{"compound": "GaFeZnO₄", "space_group": "Imma", "method": "r2SCAN+U", "shear modulus [GPa]": 81, "Young's modulus [GPa]": 212}
{"compound": "MnTi3Cl8", "space_group": "P-3m1", "system": "temperature: 300", "method": "Boltzmann equation in r2SCAN+U+rVV10", "remark": "without scattering by spins", "mean lattice thermal conductivity in r2SCAN+U with dispersion forces at 300 K [W/(m K)]": 6.1, "lattice thermal conductivity in its worst direction at 300 K by the Boltzmann equation in r2SCAN+U [W/(m K)]": 0.93, "ratio of the best direction's lattice thermal conductivity to the worst's at 300 K by the Boltzmann equation in r2SCAN+U": 9.38}
{"compound": "AlMgPS", "space_group": "P3m1", "method": "HSE06", "volume [Å³ per atom]": 21.6}
{"compound": "(130)-oriented Sc₄Ca₃O₈ surface", "space_group": "Cmcm", "method": "r2SCAN", "surface energy [J/m²]": 0.96}
{"compound": "Au4Cd3Zn", "space_group": "Pmma", "method": "r2SCAN", "root-mean-square Fermi velocity [10⁵ m/s]": 13.32, "plasma frequency along a [eV]": 8.47, "plasma frequency along b [eV]": 8.20, "plasma frequency along c [eV]": 7.36}
{"compound": "MgSb₂", "space_group": "P2₁/c", "method": "HSE06", "theoretical least direct gap [eV]": 0.98}
{"compound": "CsB₂PO₆", "space_group": "Pna2₁", "system": "no spin", "method": "r2SCAN", "formation energy [eV per atom]": -2.48}
{"compound": "Re₃CN", "space_group": "P6₃mc", "method": "r2SCAN", "density [g/cm³]": 17.83, "energy above competing phases [meV/atom]": 189, "cohesive energy [eV/atom]": 6.90, "states at Fermi level [per eV per atom]": 0.48}
{"compound": "AlS3O9Cl3", "space_group": "P-3", "method": "optB86b-vdW", "theoretical band gap [eV]": 4.55}
{"compound": "LiKTe", "space_group": "P4/nmm", "method": "HSE06", "theoretical band gap [eV]": 3.28}
{"compound": "Ba3MgGeN4", "space_group": "Pnna", "system": "(001) surface", "method": "r2SCAN", "surface energy [J/m²]": 0.72}
{"compound": "WTiO₅", "space_group": "P2₁/c", "method": "r2SCAN+U, of the electrons alone, at long wavelengths", "birefringence": 0.211, "refractive index": 2.418}
{"compound": "In5Ta5O4(CN2)F20", "space_group": "P4/nmm", "system": "gap: HSE06, wavelength: 589, thickness: 500", "method": "an independent-particle absorption spectrum (r2SCAN, shifted to HSE06's gap)", "theoretical height of the onset of absorption above the band gap [eV]": 0.02, "refractive index at 589 nm": 1.77, "birefringence at 589 nm": 0.370}
{"compound": "GaV₃B₈", "space_group": "P-6m2", "method": "PBEsol", "density [g/cm³]": 5.08, "energy above competing phases [meV/atom]": 74, "states at Fermi level [per eV per atom]": 0.34}
{"compound": "HgGeS", "space_group": "P2₁/m", "method": "r2SCAN+rVV10", "volume [Å³ per atom]": 24.3}
{"compound": "MgS₂", "space_group": "Pa-3", "system": "temperature: 300", "method": "Boltzmann equation in r2SCAN", "mean lattice thermal conductivity in r2SCAN at 300 K [W/(m K)]": 11.4, "lattice thermal conductivity in its worst direction at 300 K by the Boltzmann equation in r2SCAN [W/(m K)]": 11.44, "ratio of the best direction's lattice thermal conductivity to the worst's at 300 K by the Boltzmann equation in r2SCAN": 1.00, "mean width of the phonons, as a share of their frequency, at 300 K by the Boltzmann equation in r2SCAN [%]": 1.07, "share of the lattice thermal conductivity that is tunnelling between modes at 300 K by the Boltzmann equation in r2SCAN [%]": 2.79}
{"compound": "Ba₂HgB₂O₆", "space_group": "C2/m", "method": "r2SCAN0", "theoretical least direct gap [eV]": 4.69, "density [g/cm³]": 6.45, "energy above competing phases [meV/atom]": 36}
{"compound": "NiHfO3", "space_group": "R3c", "method": "r2SCAN+U, with HSE06's ε∞", "highest vibration at Γ, with the longitudinal shift [cm⁻¹]": 751}
{"compound": "Nb₂LaCaO₃N₃", "space_group": "Pm", "method": "MPB, on r2SCAN with the gap of HSE06", "least pitch of two waveguides at 633 nm [nm]": 576}
{"compound": "Ti₂CsSbO₆", "space_group": "P2₁/m", "method": "r2SCAN", "magnetic moment [μB per atom]": 0.00}
{"compound": "Sc₃LaC₃", "space_group": "R3c", "method": "HSEsol", "electronic permittivity": 15.15, "lowest optical vibration at Γ [cm⁻¹]": 84, "highest vibration at Γ, with the longitudinal shift [cm⁻¹]": 636}
{"compound": "Bi₂Sn₂Ba", "space_group": "R-3m", "method": "r2SCAN", "magnetic moment [μB per atom]": 0.00}
{"compound": "Hg3Te2I2", "space_group": "C2", "method": "r2SCAN+rVV10", "magnetic moment [μB per atom]": 0.00}
{"compound": "LiNaB₂C₂", "space_group": "P-6m2", "method": "r2SCAN", "electron-phonon coupling λ with 0.1 holes per atom in r2SCAN": 1.05, "logarithmic mean energy of the phonons that couple with 0.1 holes per atom in r2SCAN [meV]": 57.8, "superconducting temperature by anisotropic theory with 0.1 holes per atom in r2SCAN [K]": 116.2, "superconducting temperature with 0.1 holes per atom in r2SCAN [K]": 52.5}